Calculations on NiPtMoW (space group Pmmm) with TM yield a density of states within about 0.2 eV of the Fermi level of 0.893 states/eV per atom and a mean Fermi velocity of 3.330 10⁵ m/s.
Calculations on SnInAu (space group R-3m) with WC yield a density of states within about 0.2 eV of the Fermi level of 0.379 states/eV per atom.
With GGA-PBEsol, we obtain for SrS4 (space group P2/m) (remark: doubtful) a density of states within about 0.2 eV of the Fermi level of 0.345 states/eV per atom.
Calculations on CoSi2 (space group I4/mcm) with HSE yield a density of states within about 0.2 eV of the Fermi level of 0.239 states/eV per atom.
With TPSS, we obtain for Pb5C4Ge (space group I-4m2) (biaxially strained by +1% in the (001) plane) a density of states within about 0.2 eV of the Fermi level of 0.139 states/eV per atom.
With rSCAN, we obtain for RhV2 (space group Fd-3m) (at the lattice parameters of Fe2Rh) a density of states within about 0.2 eV of the Fermi level of 0.489 states/eV per atom.
Calculations on Sc3CoAl3Sn2 (space group P-62m) (on the lattice of Sc3CoAl3Ge2) with GAM yield a density of states within about 0.2 eV of the Fermi level of 0.387 states/eV per atom.
Calculations on Sn2Zr6O (space group Fm-3m) (at the lattice parameters of Ti6Sn2O) with HSE yield a density of states within about 0.2 eV of the Fermi level of 0.830 states/eV per atom.
Calculations on PdNb2Si2 (space group Immm) with GGA-PBEsol yield a density of states within about 0.2 eV of the Fermi level of 0.337 states/eV per atom.
With HSE12s, we obtain for Hf2N (space group I4_1/amd) (at the lattice parameters of Ti2N) a density of states within about 0.2 eV of the Fermi level of 0.295 states/eV per atom.
Calculations on AuRuHf2 (space group Fm-3m) (at the lattice parameters of Hf2RuCu) with r²SCAN yield a density of states within about 0.2 eV of the Fermi level of 0.689 states/eV per atom and a mean Fermi velocity of 5.395 10⁵ m/s.
Calculations on Al3RhIr2 (space group Cmmm) (+2% biaxial strain in (001), no Poisson relaxation) with SCAN+rVV10 yield a density of states within about 0.2 eV of the Fermi level of 0.337 states/eV per atom, an energy relative to the unstrained cell of 18.02 meV/atom and a mean in-plane stress, positive in tension of 10.69 GPa.